Simulation summary

According to HSE06, an O vacancy with added NH near the interface of amorphous SiO2 on amorphous InGaZnO4 (a-InGaZnO4 side of interface 2, d = 1.2 Å) (remark: one site in one model; this method missed its lab check) has an isotropic N-14 hyperfine coupling of the atom with the most spin (charge state +1) of 31.4 MHz.
At the HSE06 level, a near-interface N dangling bond with three Ga back bonds for Si3N4 on polar-oriented Al0.25Ga0.75N (1.0 Å from the Si3N4/N-face Al0.25Ga0.75N(000-1) interface (interface 2), on the Al0.25Ga0.75N side) (remark: one site in one model; this method missed its lab check) shows an isotropic N-14 hyperfine coupling of the atom with the most spin (charge state 0) of 39.4 MHz.
According to HSE06, an N vacancy close to the interface between SiO2 and the underlying Si3N4 (5.8 Å deep in the a-Si3N4 layer measured from interface 1, bonded to 3 Si) (remark: one site in one model; the carrier is trapped on other atoms nearby; this method missed its lab check) has an isotropic N-14 hyperfine coupling of the atom with the most spin (charge state +2) of 29.3 MHz.
According to HSE06, an O vacancy with added NH near the interface of amorphous Al2O3 on amorphous InGaZnO4 (a-InGaZnO4 side of interface 1, d = 1.5 Å) (remark: one site in one model; this method missed its lab check) has an isotropic N-14 hyperfine coupling of the atom with the most spin (charge state +1) of 34.6 MHz.
At the HSE06 level, an O vacancy with added N near the interface of amorphous HfO2 on amorphous In3GaZn2O8 (0.5 Å into the amorphous In3GaZn2O8 from interface 1) (remark: one site in one model; this method missed its lab check) shows an isotropic N-14 hyperfine coupling of the atom with the most spin (charge state +4) of 46.2 MHz.
According to HSE06, an O vacancy with added NH near the interface of amorphous HfO2 on amorphous InGa3Zn2O8 (a-HfO2 side of interface 1, d = 0.2 Å) (remark: one site in one model; the passivant doesn't stay bonded at the defect; this method missed its lab check) has an isotropic N-14 hyperfine coupling of the atom with the most spin (charge state +3) of 34.1 MHz.
According to HSE06, a V_O complex with 2 N replacing 2 neighboring O, near the a-HfO2/a-In2O3 interface (a-HfO2 side of interface 1, d = 0.0 Å) (remark: one site in one model; the defect moves or rebonds away from this site; this method missed its lab check) has an isotropic N-14 hyperfine coupling of the atom with the most spin (charge state +1) of 23.7 MHz.
According to HSE06, defect complex of an oxygen vacancy and an added nitrogen atom near the a-Al2O3/a-InGa3Zn2O8 heterointerface (a-Al2O3 side of interface 1, d = 5.2 Å) (remark: one site in one model; this method missed its lab check) has an isotropic N-14 hyperfine coupling of the atom with the most spin (charge state 0) of 25.6 MHz.
At the HSE06 level, defect complex of an oxygen vacancy and an added nitrogen atom near the a-Al2O3/a-In3GaZn2O8 heterointerface (a-Al2O3 side of interface 1, d = 5.2 Å) (remark: one site in one model; this method missed its lab check) shows an isotropic N-14 hyperfine coupling of the atom with the most spin (charge state 0) of 24.5 MHz.
According to HSE06, an O vacancy with 2 N in place of 2 O beside it near the interface of amorphous Al2O3 on bixbyite In2O3(001) (0.0 Å away from interface 1, within the bixbyite In2O3) (remark: one site in one model; this method missed its lab check) has an isotropic N-14 hyperfine coupling of the atom with the most spin (charge state +3) of 15.4 MHz.
At the HSE06 level, defect complex of an oxygen vacancy and an added nitrogen atom near the a-Al2O3/a-InGaZn4O7 heterointerface (a-InGaZn4O7 side of interface 1, d = 6.4 Å) (remark: one site in one model; this method missed its lab check) shows an isotropic N-14 hyperfine coupling of the atom with the most spin (charge state 0) of 26.7 MHz.
According to HSE06, a Ga vacancy near the interface of Al2O3 on GaN(0001) (GaN side of interface 1, the Ga-face (0001) of GaN facing Al2O3, 0.8 Å in, 3 N and 1 O neighbours) (remark: one site in one model; the defect moves or rebonds away from this site; this method missed its lab check) has an isotropic N-14 hyperfine coupling of the atom with the most spin (charge state +4) of 35.8 MHz.